At the r²SCAN+rVV10 level, SnBiAs$_{2}$ in No. 166 shows a real permittivity ε′ at 633 nm of -44 and an imaginary part of the relative permittivity at 633 nm of 38.

According to r2SCAN, Ir$_{2}$Cu$_{3}$ in No. 166 has a real permittivity ε′ at 633 nm of -19 and an imaginary part of the relative permittivity at 633 nm of 26.

At the r²SCAN+rVV10 level, Ba$_{3}$Au$_{2}$P$_{4}$ in No. 12 shows a real permittivity ε′ at 633 nm of 5.9 and an imaginary part of the relative permittivity at 633 nm of 10.

According to r2SCAN, Sc$_{3}$CoRu$_{2}$Sn$_{3}$ in No. 189 has a real permittivity ε′ at 633 nm of 7.1 and an imaginary part of the relative permittivity at 633 nm of 18.